We ran PBEsol on Ti2SiO6 (space group C2, No. 5) and found that its static dielectric constant ε_0 is 6.7. When ordered Si0.5Ge2.5N4 (space group I-4, No. 82) is calculated with PBEsol, the static dielectric constant ε_0 is 11.7. When YScTaNbO8 (space group P2, No. 3) is calculated with PBEsol, the static dielectric constant ε_0 is 29.2. We ran PBEsol on BaSrZrTiO6 (space group F-43m, No. 216) (remark: doubtful: two programs disagree under PBEsol) and found that its static dielectric constant ε_0 is 163.6. We ran PBEsol on Si2GeN4 (space group Fd-3m, No. 227) and found that its static dielectric constant ε_0 is 12.5. We ran PBEsol on rock salt CsH (space group Fm-3m, No. 225) and found that its static dielectric constant ε_0 is 9.7. When Zn4TeS2Se (space group Pm, No. 6) is calculated with PBEsol (remark: doubtful), the static dielectric constant ε_0 is 10.6. When HfSnGe2O8 (space group I-4m2) is calculated with PBEsol, the static dielectric constant ε_0 is 13.8. When Sr2HfTiO6 (space group Fm-3m, No. 225) is calculated with PBEsol, the static dielectric constant ε_0 is 130.3. Experiment gives SrHf0.5Ti0.5O3 (alloy) a static permittivity of 62.8 (epitaxial film, grown at 750 °C). When NaBiO2 (space group C2/c) is calculated with PBE (remark: doubtful), the static dielectric constant ε_0 is 19.8. When scheelite-type BaMoO4 (space group I41/a) is calculated with PBE, the static dielectric constant ε_0 is 10.0. As measured, it has a static permittivity of 9.3 (ceramic, microwave frequency). We ran PBE on ordered Sc0.75In0.25N (space group C2/m, No. 12) and found that its static dielectric constant ε_0 is 50.0.